DFT results

Compound; Symmetry; Theory; Result
Na4AgPu3S8; R-3m; r²SCAN; "first-neighbor distance r(Pu–S) 2.72 Å; first-neighbor distance r(Ag–S) 2.81 Å; first-neighbor distance r(Na–S) 2.87 Å"
Sc5MgRh6; Immm; r²SCAN; "first-neighbor distance r(Sc–Rh) 2.71 Å; first-neighbor distance r(Mg–Rh) 2.78 Å"